DFT results

crystal	theory	remark	result
N_Se defect in a free-standing 1T-SnSe2 monolayer	r2SCAN+rVV10	a lower bound, as the guest's own compounds aren't counted; not checked against measurements	neutral dopant formation energy in Sn-rich conditions with N2(g) as the N reference 2.14 eV; neutral dopant formation energy in Se-rich conditions with N2(g) as the N reference 2.70 eV
N2 on S's site in free-standing monolayer 2H-MoS2	hybrid DFT (HSE06)	the same atoms are lower as another defect; a lower bound, as the guest's own compounds aren't counted; not checked against measurements	neutral dopant formation energy in Mo-rich conditions with N2(g) as the N reference 2.24 eV; neutral dopant formation energy in S-rich conditions with N2(g) as the N reference 3.70 eV
Nb_W with an adjacent S vacancy in freestanding single-layer 2H-WS2	rev-vdW-DF2	not checked against measurements	formation energy when neutral (from bcc Nb, bcc W and α-S) 2.41 eV
vacancy of Se beside a vacancy of Se across the layer in free-standing monolayer SnSe (puckered)	r2SCAN+rVV10	depends on the cell's size; not checked against measurements	E_form of the neutral state, Se-rich limit (μ_Se = bulk Se) 3.80 eV; ΔE_f, neutral charge state, Sn-rich conditions 2.50 eV; ΔE_f, neutral charge state, Se-rich conditions 3.80 eV